compound & space group & system & method & remark & surface energy [J/m²] \\
\hline
Pb$_{5}$Sb$_{8}$S$_{17}$(001) slab & C2/c & - & r2SCAN+rVV10 & - & 0.40 \\
Mg4Nb2O9 & P-3c1 & (10-11) surface & r2SCAN meta-GGA & - & 1.34 \\
Ti2NbAl & Cmcm & (001) surface & r2SCAN meta-GGA & - & 2.23 \\
SrAl$_{2}$O$_{4}$(100) slab & C2 & - & r2SCAN+rVV10 & - & 1.60 \\
PtSi3P2 & P1 & (10-1) surface & r2SCAN meta-GGA & may be polar & 1.43 \\
Gd$_{3}$Si$_{2}$O$_{8}$Br(110) slab & Ima2 & - & r2SCAN meta-GGA & - & 0.97 \\
Cu$_{2}$GaBS$_{4}$(121) slab & I$\bar{4}$ & - & r2SCAN+rVV10 & may be polar & 0.91 \\
ScAsO$_{3}$(01$\bar{1}$1) slab & R3m & - & r2SCAN meta-GGA & - & 0.94 \\
Mn$_{3}$Fe(212) slab & P4/mmm & - & r2SCAN meta-GGA & - & 2.08 \\
Ca3PN & Pm-3m & (100) surface & r2SCAN meta-GGA & may be polar & 1.05 \\
Sc3Zr2N4 & C2/m & (10-1) surface & r2SCAN meta-GGA & - & 1.93 \\
GaAlO$_{2}$(110) slab & Ima2 & - & r2SCAN meta-GGA & - & 0.51 \\
WPd2 & Immm & (001) surface & DFT (PBEsol) & - & 2.52 \\
CuHg$_{2}$GaS$_{4}$(001) slab & Cm & - & r2SCAN meta-GGA & - & 0.29 \\
Y$_{2}$MgSe$_{4}$ spinel(111) slab & - & - & r2SCAN meta-GGA & perhaps lowered by a distortion & 0.70 \\
Zr$_{2}$Mo$_{2}$C$_{3}$(001) slab & C2/m & - & r2SCAN meta-GGA & - & 2.26 \\
Al4SbP3 & P-43m & (210) surface & r2SCAN meta-GGA & may be polar & 1.17 \\
SrLa$_{2}$Te$_{4}$(100) slab & I$\bar{4}$2d & - & r2SCAN+rVV10 & - & 0.65 \\
CaCo$_{2}$O$_{4}$(021) slab & Pmmn & no spin & r2SCAN+U & may be polar & 2.00 \\
clinoenstatite-type MgGeO$_{3}$(22$\bar{1}$) slab & - & - & r2SCAN meta-GGA & - & 1.17 \\
β-Mg$_{3}$As$_{2}$(10$\bar{1}$2) slab & - & - & r2SCAN meta-GGA & - & 0.62 \\
orthorhombic Sr$_{2}$Si(001) slab & - & - & r2SCAN meta-GGA & - & 0.58 \\
D022 NbAl$_{3}$(001) slab & - & - & r2SCAN meta-GGA & - & 2.26 \\
NiTeO$_{3}$(110) slab & Pnma & - & r2SCAN meta-GGA & - & 0.61 \\